DFT results

transition-state theory on optB88-vdW//r2SCAN+rVV10 predicts that the reaction HfCl4 → HfCl3* + Cl* at a full inhibitor layer of butylsilane (bound by SiH3(nBu) → SiC4H10* + H2; 6.3 per nm²) on Ru (0001), bare (10 Pa gas pressure, 1.57 nm² cell) (remark: not checked against measurements; from a constrained structure, not a true saddle; the inhibitors move aside, over an unknown barrier; the reference layer relaxed to a lower form; with estimated vibrations) has a Arrhenius activation energy of the reaction from the adsorbed state (250 °C) of 5.10 eV, a log10 of the rate constant of the reaction from the adsorbed state in s⁻¹ (250 °C) of -37.2 and a log10 of the reaction probability per collision (250 °C) of -50.2. r2SCAN+rVV10 gives the reaction [C4H9S]* + Hf(NMe2)4 → NMe2* + [C4H9S]Hf(NMe2)3 (Hf(NMe2)4 = tetrakis(dimethylamido)hafnium) at a full inhibitor layer of butanethiol (bound by BuSH → C4H9S* + H*; 0.8 per nm²) on bare amorphous HfO2 surface (in-plane cell area 1.19 nm²) (remark: not checked against measurements; in the adsorbed product the ligand only bridges to the surface; one patch of a glass that a learned potential made) a reaction energy (from the separated reactants to the adsorbed products) of -1.26 eV. transition-state theory on r2SCAN+rVV10 gives (cyclopentadienyl)trimethoxohafnium adsorbed on a full inhibitor layer of acetic acid (bound by AcOH → C2H3O2* + ½ H2; 6.7 per nm²), less one molecule per cell, on Cu (111), bare (10 Pa gas pressure, 1.48 nm² cell) (remark: not checked against measurements; with estimated vibrations) a log10 of the equilibrium fractional coverage by the intact molecule, ignoring reactions (250 °C) of -7.4. transition-state theory on rev-vdW-DF2//r2SCAN+rVV10 gives the reaction [C4H11O3Si]H* + MoO2Cl2 → [C4H11O3Si]MoO2Cl* + HCl at a full inhibitor layer of butyltrihydroxysilane (bound by Si(nBu)(OH)3 → SiC4H11O3* + ½ H2; 5.2 per nm²) on Mo (110), bare (10 Pa gas pressure, 1.54 nm² cell) (remark: not checked against measurements; from a constrained structure, not a true saddle; the reference layer relaxed to a lower form; the top may be a constrained point on the way into the layer; with estimated vibrations) a log10 of the reaction probability per collision (400 °C) of -11.8. rev-vdW-DF2//r2SCAN+rVV10 predicts that the reaction [C4H11Si]* + Ru(tmm)(CO)3 → [C4H11Si]Ru(tmm)(CO)2* + CO (Ru(tmm)(CO)3 = tricarbonyl(trimethylenemethane)ruthenium) at a full inhibitor layer of butylsilane (bound by SiH3(nBu) → SiC4H11* + ½ H2; 5.6 per nm²) on bare TiN(100) (1.78 nm² cell) (remark: not checked against measurements; from a constrained structure, not a true saddle; its electronic state is in doubt; other bonds change too) has an activation barrier (from the adsorbed state) of 6.96 eV. RPBE//r2SCAN+rVV10 gives (dimethylamino)trimethylsilane adsorbed on distorted bare cubic TaN(100) surface (in-plane cell area 1.54 nm²) (remark: not checked against measurements; a structure isn't fully relaxed; its electronic state is in doubt; the ideal slab's distortion is peculiar to this cell) a molecular adsorption energy (negative if bound) of 0.75 eV. optB88-vdW//r2SCAN+rVV10 gives the reaction [C6H5N]H* + SiH2(NEt2)2 → [C6H5N]SiH2(NEt2)* + HNEt2 (SiH2(NEt2)2 = bis(diethylamino)silane) at a full inhibitor layer of aniline (bound by aniline → C6H6N* + ½ H2; 2.7 per nm²) on W (110), bare (in-plane cell area 1.48 nm²) (remark: not checked against measurements; an unconfirmed saddle) a transition-state energy (relative to the separated reactants) of 0.88 eV and an activation barrier (from the adsorbed state) of 1.90 eV. transition-state theory on optB88-vdW//r2SCAN+rVV10 predicts that the reaction RuO(μ-O)2* + H2 → RuH(OH)(μ-O)2* on Si(100)-(2×1), with one H on each dimer atom, carrying the product of RuO4 → RuO3* + O* (with further changes of bonds, opening one of the surface's Si-Si bonds, with one of its O inserted into a bond of the surface) (10 Pa gas pressure, 1.18 nm² cell) (remark: not checked against measurements; its electronic state is in doubt; other bonds change too; the precursor's own reaction is doubtful; the reference surface relaxed to a lower form; the surface rearranged as it relaxed) has a log10 of the reverse rate constant in s⁻¹ (250 °C) of 3.4. transition-state theory on optB88-vdW//r2SCAN+rVV10 predicts that the reaction O-[C3H9Si]* + AlH3(NMe3) → O-AlH2(NMe3)* + [C3H9Si]H (AlH3(NMe3) = trihydrido(trimethylamine)aluminium) at a full inhibitor layer of (dimethylamino)trimethylsilane (bound by SiMe3(NMe2) + H* → SiC3H9* + C2H7N; 0.7 per nm²) on methylated amorphous SiO2 with 2.8 Si-CH3/nm² and 1.4 OH/nm² (model of SiOCH) (10 Pa gas pressure, 1.45 nm² cell) (remark: not checked against measurements; an unconfirmed saddle; one patch of a glass that a learned potential made; the slab may have a lower form; with estimated vibrations) has a log10 of the rate constant of the reaction from the adsorbed state in s⁻¹ (250 °C) of 1.9. transition-state theory on optB88-vdW//r2SCAN+rVV10 predicts that the reaction Ru(tmm)(CO)3 → Ru(tmm)(CO)2* + CO* (Ru(tmm)(CO)3 = tricarbonyl(trimethylenemethane)ruthenium) at a full inhibitor layer of aniline (bound by aniline → C6H6N* + ½ H2; 3.4 per nm²), less one molecule per cell, on bare WC(0001) with an outermost W layer (10 Pa gas pressure, 0.88 nm² cell) (remark: not checked against measurements; a higher saddle may lie on the way; a spectator ligand has slipped on or left its metal; the layer has a lower form; the product can fall back, so it assumes a further step that takes 1 s; with estimated vibrations) has a log10 of the net rate per site in s⁻¹, ignoring competing reactions (150 °C) of 3.8, a log10 of the net rate per site in s⁻¹, ignoring competing reactions (250 °C) of 3.3 and a log10 of the net rate per site in s⁻¹, ignoring competing reactions (350 °C) of 2.0. transition-state theory on optB88-vdW//r2SCAN+rVV10 (no better than guessing on published processes) predicts that the initial uptake of bis(N,N'-diisopropylacetamidinato)manganese with no inhibitor on bare Cu(111) versus amorphous SiO2 with 4.1 OH per nm² (precursor at 10 Pa) (remark: r2SCAN+rVV10 missed its lab check on sticking probabilities; first steps on ideal surfaces, not a film's selectivity; one patch of a glass that a learned potential made; the slab has a lower form; this approach missed its lab check on selectivity; uptake on Cu(111) may be too high; uptake on SiO2 may be too high) has a log10 of the uptake rate on Cu(111) over that on SiO2 (150 °C) of 0.0, a log10 of the uptake rate on Cu(111) over that on SiO2 (250 °C) of 0.0 and a log10 of the uptake rate on Cu(111) over that on SiO2 (350 °C) of 0.0. HSE06-D3(BJ)//r2SCAN+rVV10 gives the reaction Ru(dmpd)* + H2 → RuH* + Hdmpd on Cu2O(100) with 5.6 bridging OH per nm² (a model of copper's native oxide), carrying the product of O-H* + Ru(dmpd)2 → O-Ru(dmpd)* + Hdmpd (1.43 nm² cell) (remark: not checked against measurements; a spin crossing wasn't calculated; the precursor's own reaction is doubtful; the reference surface relaxed to a lower form) a transition-state energy (relative to the separated reactants) of 0.12 eV.